Calculated properties

compound; symmetry; case; functional; remark; defect formation enthalpy ΔH_f [eV]
Au4InBiSb2; I4/mmm; neutral Sb vacancy, 32-atom cell, from the pure elements; HSE06; doubtful: it includes the strain energy of another functional's geometry; 0.80
trigonal NbSe4Te4W3; P3m1; neutral Te vacancy (site 3 of 4), 36-atom cell, from the pure elements; HSE06; doubtful: it includes the strain energy of another functional's geometry; 1.57
rhombohedral La2NiTiO6 (lanthanum nickel titanium oxide); R-3; neutral Li at an interstitial site, 30-atom cell, from the pure elements; PBEsol; not the ground state; 1.31
orthorhombic ordered CdS0.25Se0.75; Amm2; neutral Cd vacancy (next to 2 S and 2 Se), 32-atom cell, from the pure elements; HSE06; doubtful: it includes the strain energy of another functional's geometry; 4.71
orthorhombic La3PdGe3 (lanthanum palladium germanide); Imm2; neutral La vacancy (next to 5 Ge and 2 Pd), 35-atom cell, from the pure elements; HSE06; doubtful: it includes the strain energy of another functional's geometry; 3.40
orthorhombic Ti3Nb3Ge4 (titanium niobium germanide); Amm2; neutral Ge vacancy (site 1 of 3), 40-atom cell, from the pure elements; r²SCAN; -; 3.11
CoNi7; Fm-3m; neutral Ni vacancy (next to 2 Co and 10 Ni), 32-atom cell, Ni-rich; GAM; doubtful: it includes the strain energy of another functional's geometry; 2.06
orthorhombic ordered GaAs0.75Sb0.25; Pmm2; neutral Ga vacancy (next to 4 As), 32-atom cell, from the pure elements; MACE-MPA-0+D3(BJ) (machine-learned potential); -; 1.97